Calculated properties

Crystal & Space group & Case & Theory & Result \\
\hline
tetragonal TiYGe & #139 & neutral titanium antisite on the yttrium site, 30-site supercell & r2SCAN+D3(BJ)-ATM & density of states within about 0.4 eV of the Fermi level 0.521 states/eV per atom; spin polarisation near the Fermi level 19.28 %; net spin moment of the cell 18.81 μB; largest spin moment on one atom 1.227 μB \\
orthorhombic RuBC & #38 & - & vdW-DF3-opt1 & volume 9.0 Å³ per atom \\
monoclinic GaY$_4$AsS$_2$ & #10 & neutral arsenic vacancy defect, 32-site supercell & r2SCAN & density of states within about 0.4 eV of the Fermi level 0.332 states/eV per atom \\
orthorhombic LaBaNO & #26 & neutral nitrogen vacancy defect, 32-site supercell & HSE06 & calculated widest gap near the Fermi level 1.060 eV; calculated gap between filled and empty levels 0.327 eV; net spin moment of the cell 1 μB; largest spin moment on one atom 0.023 μB \\
cubic AuFe$_4$Ta & #216 & neutral gold vacancy defect, 24-atom cell, μ$_i$ = μ$_i$(pure element) & r2SCAN & formation energy 2.98 eV \\
monoclinic Sn$_3$Hf$_2$Se$_{10}$ & #12 & - & HSE03 & density of states within about 0.4 eV of the Fermi level 0.151 states/eV per atom \\
CaPt4Si2 & P42/mnm & neutral Pt vacancy, 28-atom cell & r2SCAN & density of states within about 0.4 eV of the Fermi level 0.379 states/eV per atom \\
cubic Al$_{12}$W & #204 & iridium atom occupying a tungsten lattice site, sublattice concentration 1/4 & MACE-MPA-0 (machine-learned potential) & substitution energy -1.53 eV \\
W2Mo2Ir3Pt & Pmm2 & - & r2SCAN & density of states within about 0.4 eV of the Fermi level 0.546 states/eV per atom \\
rhombohedral CuGePSe(11$\bar{2}$0) surface & #160 & d$_{slab}$ = 9.6 Å & r2SCAN+SOC & electron affinity 4.81 eV \\
cubic PdRuYLa(110) surface & #216 & d$_{slab}$ = 4.9 Å & HSE06 & calculated band gap 0.00 eV \\
tetragonal PdCoFeMn(110) surface & #99 & d$_{slab}$ = 5.8 Å & HSE06 & calculated band gap 0.00 eV \\
rhombohedral CoFeMn$_2$(11$\bar{2}$0) surface & #160 & d$_{slab}$ = 4.9 Å & r2SCAN & surface energy 2.01 J/m² \\
monoclinic Pd$_3$PtSe$_8$ & #12 & - & HSE06+D3(BJ) & density of states within about 0.4 eV of the Fermi level 0.249 states/eV per atom \\
rhombohedral Al$_2$CuNi$_2$(11$\bar{2}$0) surface & #160 & d$_{slab}$ = 8.0 Å & r2SCAN & density of states within about 0.2 eV of the Fermi level 0.536 states/eV per atom \\
orthorhombic WTa$_3$S$_6$Se$_2$ & #44 & tellurium atom occupying a selenium lattice site, sublattice concentration 1/4 & rVV10 & density of states within about 0.4 eV of the Fermi level 0.534 states/eV per atom \\